DFT results

Calculations on a-Sn0.52Si0.26Zn0.22Ox with r²SCAN+rVV10 (remark: a learned potential made the glass; this method failed its lab check; its conductivities tend to be low) yield a 100 K thermal conductivity by the Allen-Feldman (AF) method of 0.389 W/m-K, a 150 K thermal conductivity by the Allen-Feldman (AF) method of 0.506 W/m-K, a 200 K thermal conductivity by the Allen-Feldman (AF) method of 0.583 W/m-K, a 250 K thermal conductivity by the Allen-Feldman (AF) method of 0.636 W/m-K, a 400 K thermal conductivity by the Allen-Feldman (AF) method of 0.721 W/m-K and a 500 K thermal conductivity by the Allen-Feldman (AF) method of 0.747 W/m-K.

Calculations on a-Ti0.5La0.26Si0.24Ox with r²SCAN+rVV10 (remark: a learned potential made the glass; this method failed its lab check; its conductivities tend to be low) yield a 100 K thermal conductivity by the Allen-Feldman (AF) method of 0.407 W/m-K, a 150 K thermal conductivity by the Allen-Feldman (AF) method of 0.570 W/m-K, a 200 K thermal conductivity by the Allen-Feldman (AF) method of 0.688 W/m-K, a 250 K thermal conductivity by the Allen-Feldman (AF) method of 0.773 W/m-K, a 400 K thermal conductivity by the Allen-Feldman (AF) method of 0.915 W/m-K and a 500 K thermal conductivity by the Allen-Feldman (AF) method of 0.961 W/m-K.